Calculations on beta-NiMn with MACE-MPA-0 (machine-learned potential) yield a heat of formation of -0.07 eV atom⁻¹.
With GGA-PBE, we obtain for orthorhombic Co₄Ni₃PtB₄ (Amm2, #38) (remark: doubtful: it includes the strain energy of another functional's geometry) a heat of formation of -0.22 eV atom⁻¹.
With GGA-PBE, we obtain for In3P2Sb (P3m1) (remark: doubtful: it includes the strain energy of another functional's geometry) a heat of formation of -0.16 eV atom⁻¹.
Calculations on an isolated sheet of 1T-hafnium(IV) sulfide (1 layer thick) with optB88-vdW (remark: doubtful: it includes the strain energy of another functional's geometry) yield a heat of formation of -1.73 eV atom⁻¹.
Calculations on orthorhombic Sb₂SeSI₂ (Pmc2₁, #26) with SevenNet-0+D3(BJ) (machine-learned potential) yield a heat of formation of -0.53 eV atom⁻¹.
Calculations on monoclinic ordered Al₀.₆₂₅Ga₀.₃₇₅As₀.₅Sb₀.₅ (Pm, #6) with SCAN (remark: doubtful: it includes the strain energy of another functional's geometry) yield a heat of formation of -0.30 eV atom⁻¹.
With optB88-vdW, we obtain for orthorhombic Ni₂Cu₃ (Immm, #71) (remark: doubtful: it includes the strain energy of another functional's geometry) a heat of formation of 0.03 eV atom⁻¹.
With LDA, we obtain for orthorhombic TiPtSi₂ (Pmn2₁, #31) (remark: doubtful: it includes the strain energy of another functional's geometry) a heat of formation of -0.64 eV atom⁻¹.
With PET-MAD-S 1.6+D3(BJ) (machine-learned potential), we obtain for InGaSe2 (P-3m1) a heat of formation of -0.65 eV atom⁻¹.
With GGA-PBE, we obtain for tetragonal LiMnAs (P4/nmm, #129) (remark: not the ground state; doubtful: it includes the strain energy of another functional's geometry) a heat of formation of -0.31 eV atom⁻¹.
With r²SCAN, we obtain for monoclinic Al₂InGa₃Sb₆ (C2, #5) (remark: doubtful: it includes the strain energy of another functional's geometry) a heat of formation of 0.07 eV atom⁻¹.
Calculations on a sheet of HfZrSe2Te2 (P2/m) (1 layer) with r2SCAN+D3(BJ) yield a heat of formation of -1.19 eV atom⁻¹.